ordered Sc0.75In0.25N in P4/mmm, O_N defect (next to 1 In and 5 Sc), substitution level 1/16 | DFT-LDA (remark: doubtful: it includes the strain energy of another functional's geometry) | substitution energy -2.74 eV
fluorite-type CoSi2 in Fm-3m, Zn_Co defect, substitution level 1/8 | AM05 | substitution energy 2.42 eV
Ba2Mn3As2O2 in I-4m2, Te_As defect, substitution level 1/8 | DFT (PBEsol) | substitution energy 0.47 eV
HfSnS3Se in P3m1, Cl_S defect (site 2 of 3), substitution level 1/12 | r2SCAN+D3(BJ) | substitution energy 0.09 eV